Computed values

[GGA-PBEsol] BaPbCaWO6 in I-4: ΔHf = -2.5 eV atom⁻¹
[RPBE] Ba2TiSnO6 in Fm-3m (remark: doubtful: it includes the strain energy of another functional's geometry): ΔHf = -2.5 eV atom⁻¹
[PBE+D3(BJ)] SnPtS4 in P2/m, nanosheet, 1-layer: ΔHf = -0.4 eV atom⁻¹
[PBE+D3(BJ)] As2Se3 in C2/m, nanosheet, 1-layer: ΔHf = 0.0 eV atom⁻¹
[PBE+D3(BJ)] In6Ga6S6Te5Se in P31m: ΔHf = -0.4 eV atom⁻¹
[GGA-PBE] PtPdCo2Si3Ge in Pm: ΔHf = -0.5 eV atom⁻¹
[PET-OMAD-S+D3(BJ) (machine-learned potential)] rhombohedral BiI3, nanosheet, 1-layer: ΔHf = -0.7 eV atom⁻¹
[BLYP+D3] ordered InSe0.5S0.5 in R3m, nanosheet, 1-layer: ΔHf = -0.6 eV atom⁻¹
[AM05] B6N3AsP2 in P31m (remark: doubtful: it includes the strain energy of another functional's geometry): ΔHf = -0.1 eV atom⁻¹
[GGA-PBEsol] InAlO3 in R3: ΔHf = -2.3 eV atom⁻¹
[GGA-PBE] Ni2GaAs in Pmn21 (remark: doubtful: it includes the strain energy of another functional's geometry): ΔHf = -0.3 eV atom⁻¹
[PET-OMat-S (machine-learned potential)] SnSi5Ge6 in P3m1: ΔHf = 0.1 eV atom⁻¹